Ba2GeO4 [I4/mmm]; DFT-HSE06; calculated smallest direct gap 4.580 eV
trigonal Al$_2$PSb [P3m1, No. 156]; DFT-HSE06; calculated smallest direct gap 0.933 eV
orthorhombic CaSrBaAs$_2$ [Cmc2$_1$, No. 36]; LC-ωPBE; calculated smallest direct gap 6.381 eV
Al2Se5 [I4/m]; DFT-HSE06; calculated smallest direct gap 2.561 eV
Li3AlGa2O6 [C2/m]; DFT-PBEsol; calculated smallest direct gap 4.739 eV
cubic AlIrFeHf [F$\bar{4}$3m, No. 216], at the lattice parameters of HfFeIrIn; DFT-PBEsol (remark: doubtful: the gap is so narrow that the bands may be crossed or inverted); calculated smallest direct gap 0.061 eV
rhombohedral SnInAlSrO$_6$ [R3, No. 146]; HLE16; calculated smallest direct gap 4.071 eV
SnBi4S7 [P-3m1]; DFT (LDA); calculated smallest direct gap 0.287 eV
monoclinic CsHF [C2/m, No. 12], at 1.5 gigapascals; LDA+SOC; calculated smallest direct gap 5.341 eV
tetragonal Ag$_2$Sr$_2$SeTeF$_2$ [P4mm, No. 99]; DFT-HSE06; calculated smallest direct gap 1.908 eV
Ga3BP4 [R3m]; vdW-DF-cx; calculated smallest direct gap 0.673 eV
Na3LiTe2 [P-4m2]; r²SCAN0; calculated smallest direct gap 4.039 eV